{"compound": "In6N3PAs2", "space_group": "P31m", "system": "at 4 GPa", "method": "PET-MAD-S 1.6 (machine-learned potential)", "remark": "without LO-TO splitting", "ω_max(Γ) [cm^-1]": 531}
{"compound": "half-Heusler TiIrSb", "method": "WC", "B0 [GPa]": 171}
{"compound": "Na2AsPS4", "space_group": "P1", "system": "+2% uniaxial strain along [001], other dimensions held", "method": "r2SCAN0", "calculated direct gap Eg,dir [eV]": 3.221}
{"compound": "Mg2SnGeP4", "space_group": "I-4", "method": "DFT (PBEsol)", "static εr": 12.1}
{"compound": "CsPb2F5", "space_group": "I4/mmm", "system": "uniaxially strained by +1.6% along [100]", "method": "WC", "V/N [Å^3/atom]": 19.1}
{"compound": "Pb4SnS3Se2", "space_group": "Imm2", "system": "(100) biaxial strain, ε = -3%", "method": "SCAN+rVV10", "E(ε) − E(0) [meV/atom]": 15.97, "average of the two in-plane principal stresses (tension taken as positive) [GPa]": -3.301}
{"compound": "MgSnN2 (magnesium tin nitride)", "space_group": "I-42d", "method": "PBEsol+D3(BJ)", "CBM effective mass [m0]": 0.13}
{"compound": "Mg5S3Te2", "space_group": "Imm2", "method": "MS0", "CBM effective mass [m0]": 0.26}
{"compound": "InGa2BSb3P", "space_group": "Cm", "system": "(010) biaxial strain, ε = +1%", "method": "r2SCAN meta-GGA", "lattice parameter a [Å]": 14.02, "b-axis lattice constant [Å]": 4.079, "unit-cell parameter c [Å]": 7.266, "calculated density [g/cm³]": 5.359, "avg. NN distance rNN [Å]": 2.377, "smallest first-neighbour distance of indium [Å]": 2.553}
{"compound": "SrAg2Te2", "space_group": "P-3m1", "method": "r2SCANh", "calculated band gap [eV]": 1.88}
{"compound": "InAlPAs", "space_group": "R3m", "system": "(0001) biaxial strain, ε = +3%", "method": "HSE06 hybrid DFT", "calculated band gap [eV]": 1.63}
{"compound": "Ti4C2GeZn", "space_group": "P-6m2", "method": "SCAN", "remark": "doubtful: it includes the strain energy of another functional's geometry", "formation energy per atom [eV per atom]": -0.80}